Calculated properties

one Mo atom on free-standing monolayer 1H-MoTe2 with one Te vacancy in the upper face / RPBE on r²SCAN+rVV10 geometries (remark: not checked against measurements; assumes that the spin changes freely; leaving the opening costs more) / penetration barrier from above, relative to the landing site: 2.43 eV / penetration barrier from below, relative to the landing site: 2.43 eV
one Si atom on free-standing graphene with a divacancy rebuilt as three pentagons and three heptagons / r²SCAN+rVV10 (remark: r2SCAN+rVV10 missed the one such barrier measured; bonds of the sheet break open) / activation barrier for migration from the landing site through the 2D layer: 3.16 eV / transition-state energy for permeation relative to the free atom: -0.03 eV / relative energy of the penetration transition state, pristine-sheet adatom reference: 0.54 eV
one H guest atom on free-standing monolayer 1H-MoS2 in which one S of the top face is swapped for O / rev-vdW-DF2 on r²SCAN+rVV10 geometries (remark: r2SCAN+rVV10 missed the one such barrier measured; the atom probably desorbs more easily than it passes; partly strain, at r2SCAN+rVV10's lattice constant) / barrier to pass through the sheet from where it lands, from above: 1.38 eV / barrier to pass through the sheet from where it lands, from below: 0.93 eV
one Ga atom on free-standing monolayer 1H-WS2 with O in place of one S of the upper face / rev-vdW-DF2 on r²SCAN+rVV10 geometries (remark: not checked against measurements) / penetration barrier from above, relative to the landing site: 5.97 eV / penetration barrier from below, relative to the landing site: 5.62 eV
one Pb atom on free-standing monolayer 1H-WSe2 with two neighbouring Se vacancies in the upper face / RPBE on r²SCAN+rVV10 geometries (remark: not checked against measurements) / penetration barrier from above, relative to the landing site: 5.71 eV / penetration barrier from below, relative to the landing site: 3.92 eV
one Nb atom on free-standing monolayer 1H-MoSe2 with a vacancy of one Mo and three of its Se neighbours (cut from the upper face) / HSE06+rVV10 on r²SCAN+rVV10 geometries (remark: not checked against measurements; leaving the opening costs more) / penetration barrier from above, relative to the landing site: 0.20 eV / penetration barrier from below, relative to the landing site: 0.16 eV
one Ga atom on substrate-free monolayer 1H-MoSe2 with an isolated O_Se point defect in the top Se sublayer / HSE06+rVV10 on r²SCAN+rVV10 geometries (remark: not checked against measurements) / penetration barrier from above, relative to the landing site: 3.38 eV / penetration barrier from below, relative to the landing site: 2.84 eV
one Si atom on suspended 1H-WSe2 monolayer with a closest-spaced top–bottom pair of Se vacancies / HSE06-D3(BJ) on r²SCAN+rVV10 geometries (remark: r2SCAN+rVV10 missed the one such barrier measured; bonds of the sheet break open; only between two bound sites, not for getting free; leaving the opening costs more; partly strain, at r2SCAN+rVV10's lattice constant) / activation barrier for migration from the landing site through the 2D layer: 1.78 eV